DFT results

N<sub>2</sub>O adsorbed on NH<sub>2</sub>/NH<sub>3</sub>-terminated GaN(0001), 3 NH<sub>2</sub> and 1 NH<sub>3</sub> per 4 top Ga atoms, non-dissociative adsorption, θ = 0.95 nm⁻² by r²SCAN+rVV10 (remark: the slab has an unscreened polarization field) => shortest adsorbate-surface N(ads)···H(surf) contact (non-bonded) 2.70 angstrom, largest N-N bond length change upon adsorption -0.001 angstrom, largest adsorption-induced change in N-O bond length 0.000 angstrom
Al(N(CH<sub>3</sub>)<sub>2</sub>)3(g) + PH<sub>3</sub>(g) → Al(N(CH<sub>3</sub>)<sub>2</sub>)2(PH<sub>2</sub>)(g) + HN(CH<sub>3</sub>)<sub>2</sub>(g) by PW6B95-D3(BJ)//ωB97X-D3(BJ) => enthalpy of reaction at 298 K 34.6 kJ/mol
amorphous InGaZnO_x (In/Ga/Zn molar ratio 1/2/1), Zn atom (neighbours O at 1.98, 2.01, 2.10 and 2.38 Å; H at 1.78 Å; nearest metal Ga at 3.11 Å; 1.78 Å from the defect) at an O vacancy with one H 2.3 Å away (charge -1; as H on metal; the missing O was bonded to 1 In, 2 Ga and 1 Zn; the metals nearest to the vacant site are Ga at 1.6 Å, In at 1.7 Å, Ga at 2.5 Å, Zn at 2.6 Å and In at 3.7 Å) by LAK ΔSCF on r²SCAN geometries (remark: not checked against measurements; a learned potential made the glass; metals trap two of the electrons, and in HSE06 such forms are almost never as stable as charge +1; without the cell's charged background, about 0.2 eV higher per unit of positive charge) => Zn 2p BE shift vs. mean Zn BE of the defect-free film 0.24 eV
hexagonal lanthana, complex of substitutional nitrogen on the oxygen site and substitutional silicon on the lanthanum site, S = 1/2 center of charge -1 and roughly C1 symmetry, on the O site coordinated by 4 La at 2.39 Å on average by r²SCAN on HSE06 geometries (remark: this charge is never the stable one; the cell is far too small for this state) => total net spin on lanthanum atoms 0.56 electrons, total net spin on nitrogen atoms 0.00 electrons, total net spin on oxygen atoms 0.43 electrons, total net spin on silicon atoms 0.00 electrons
oxygen interstitial in low-density a-InGaZnO<sub>4</sub> with a density of 5.24 g cm⁻³, at a site where it rests at charge 0 as a peroxide ion, with O bonded to Ga at 1.93 Å, Zn at 2.25 Å, In at 2.48 Å, and O bonded to Zn at 2.11 Å, In at 2.15 Å, Zn at 2.38 Å, Fermi level at the conduction band minimum, against ½O2 by HISS (remark: a learned potential made the glass; not checked against measurements, and a related check on crystals missed; one site in one model; includes a lasting rearrangement of the glass) => formation energy in charge state -2 -2.70 eV
Ti(CH<sub>3</sub>)Cl<sub>3</sub>* → Ti(CH<sub>2</sub>)Cl<sub>3</sub>* + H* on the Al-terminated Al<sub>3</sub>Ti(110) surface with 3.6 CH<sub>3</sub>CH(CH<sub>2</sub>)CH<sub>3</sub>/nm² preadsorbed, 1.4 nm² of surface per periodic cell by RPBE//rev-vdW-DF2 (remark: a lower path may have been missed) => apparent activation energy relative to the gas-phase reactant 2.71 eV
reaction Ni(CH2CHCH2)(Cp)* → Ni(CH2CHCH2)* + (Cp)* on Ni-terminated δ-Ni2Si(100) (axes b < a < c) precovered with 4.8 I per nm², 1.05 nm² of surface per periodic cell by rev-vdW-DF2 (remark: the layer rearranges into a higher form than its reference, and a lower one may exist) => TS Ni···C distance (bond cleavage) 2.59 angstrom, abs(ν<sub>imag</sub>) at the TS, rigid slab 42 cm^-1, q<sub>Bader</sub>(ads) at the TS -0.34 e, ΔE<sub>ZPE</sub>‡ for the forward reaction -0.08 eV
gas-phase dissociative ionization e⁻ + CrO2H(NMe2) → CrO2(NMe2)⁺ + H + 2 e⁻ by ωB97M-V//ωB97X-D3(BJ) (remark: not checked against measurements; unsure, as CCSD(T) disagrees; the double hybrid and the other functionals disagree; spin-contaminated) => minimum energy thermochemically required for the reaction at 0 K 11.06 eV
amorphous In-Ga-Zn oxide (In:Ga:Zn = 10:1:1), In atom (with a share of the trapped electrons; neighbours O at 2.09, 2.10, 2.10 and 2.32 Å; nearest metal In at 3.02 Å; 2.13 Å from the defect) at an O vacancy holding one H (charge -1; as H on metal; the missing O was bonded to 2 In and 1 Ga; nearest metals In at 1.6 Å, In at 2.1 Å, Ga at 2.4 Å, Zn at 3.6 Å and In at 3.9 Å) by r²SCAN ΔSCF (remark: not checked against measurements; a learned potential made the glass; it may ionize in a larger cell; metals trap two of the electrons, and in HSE06 such forms are almost never as stable as charge +1; without the cell's charged background, about 0.2 eV higher per unit of positive charge) => In 3d BE shift vs. mean In BE of the defect-free film -0.27 eV
NH<sub>2</sub> added to a Si dangling bond backed by two N and one O, near the interface between Si<sub>2</sub>N<sub>2</sub>O and the (001) face of Si, d<sub>int</sub> = 3.4 Å (in a-Si<sub>2</sub>N<sub>2</sub>O, from interface #2) by HSE (remark: one site in one model; the site was built around H, so may be tight; a lower structure may be missing; the passivant also bonds to other atoms; not checked against measurements) => binding energy with respect to a gas-phase NH<sub>2</sub> radical, positive when bound, with charge q = 0 before and after 3.45 eV, E<sub>b</sub>(NH<sub>2</sub>) relative to the isolated NH<sub>2</sub> radical, E<sub>b</sub> > 0 if bound, E<sub>F</sub> = E<sub>V</sub> of Si 1.66 eV, energy released on binding a free NH<sub>2</sub> radical, Fermi level at the middle of the Si band gap 2.22 eV, energy to remove the bound NH<sub>2</sub> as a free radical, with E<sub>F</sub> at the CBM of Si 2.79 eV
ordered Hf<sub>0.5</sub>Zr<sub>0.5</sub>O<sub>2</sub> (Pc, #7), nitrogen interstitial, spin magnetic moments of 1 and 0 μB in charge states +4 and +3, respectively, metastable in charge state +4 by HSE (remark: one charge is never the lowest (negative U); the host also self-traps holes; from an extrapolated curve; such barriers missed their lab check, and real ones can be far lower) => classical barrier for hole capture at charge state +3 (configuration-coordinate diagram) 0.20 eV, Marcus activation energy for hole capture by the defect in charge state +3 0.21 eV
cubic STO, substitutional molybdenum on the strontium site by r²SCAN (remark: the spin is unsure) => number of unpaired spins in charge state +1 3
amorphous In-Ga-O with In:Ga = 1:5, O atom (bonded to 3 Ga; 2.61 Å from the defect) at interstitial H (charge +1; as a hydroxyl; nearest metals Ga at 2.3 Å, In at 2.6 Å, Ga at 2.7 Å, In at 2.9 Å and In at 2.9 Å) by LAK on r²SCAN geometries (remark: such values missed their lab check; a learned potential made the glass) => ¹⁷O quadrupole coupling constant (C_Q) 6.36 MHz
solid In2(C4H7O3)2(Me)4 (C4H7O3 has SMILES COC(=O)C(C)[O-]), molecular crystal, space group P1, 1 formula unit per primitive cell by r²SCAN+rVV10//rev-vdW-DF2 (remark: the same calculation in rev-vdW-DF2 missed its lab check on differences between like compounds; melting and decomposition are ignored; a very soft mode may overstate the entropy and pressure) => log₁₀[p<sub>vap</sub>(25 °C)/Pa] -2.3, log₁₀[p<sub>vap</sub>(75 °C)/Pa] 0.9, log₁₀[p<sub>vap</sub>(125 °C)/Pa] 3.3, equilibrium sublimation temperature at p = 1 Torr 372 K
amorphous In-Ga-O with In:Ga = 3:1, Ga atom (bonded to 4 O; to 5 O without the defect; 2.35 Å from the defect) at an O vacancy (charge 0; the missing O was bonded to 2 In and 2 Ga; nearest metals Ga at 1.7 Å, In at 2.3 Å, Ga at 2.4 Å, In at 2.5 Å and Ga at 3.5 Å) by r²SCAN (remark: not checked against measurements; a learned potential made the glass; the structure isn't a minimum in HSE06; it may ionize in a larger cell; with the core hole its sign may differ) => initial-state Ga 1s core-level binding energy shift relative to the Ga average in the defect-free film 0.51 eV, initial-state contribution to the Ga 1s binding energy shift, referenced to the same atom with no defect present 0.25 eV
Ni3Si (Pm-3m), Nb migration by the interstitial mechanism by PBEsol on r²SCAN geometries (remark: not checked against measurements; a lower, disordered structure isn't counted) => migration barrier in all three dimensions 1.99 eV, solution energy at the highest saddle point, relative to bulk Nb 6.23 eV